Simulation summary

Crystal, System, Theory, Remark, Nuclear quadrupole interaction constant C_Q(¹¹⁵In) [MHz]
amorphous InGaZnO4, "In atom (bonded to 6 O; 3.92 Å from the defect) at an O vacancy holding two H (charge 0; as two H on metals; the missing O was bonded to 1 Ga and 2 Zn; nearest metals Zn at 1.5 Å, Zn at 2.7 Å, Zn at 2.8 Å, Zn at 3.5 Å and Ga at 3.5 Å)", LAK on r²SCAN geometries, "such values missed their lab check, which had only other elements; a learned potential made the glass; the structure isn't a minimum in HSE06; includes a lasting rearrangement of the glass", 262